Computed values

With TASK, we obtain for a near-interfacial O vacancy in the HfO2/GaAs(001) heterostructure (Ga-terminated substrate) (3.5 Å into the amorphous HfO2 from interface 2, the lower cation-terminated (001) face of GaAs against HfO2, at a site bonded to 2 Hf) (remark: one site in one model; shallow levels aren't counted; includes a wider rearrangement of the stack; the defect moves or rebonds away from this site; a lower structure may be missing) a stable charge state across the GaAs band gap of 2 e.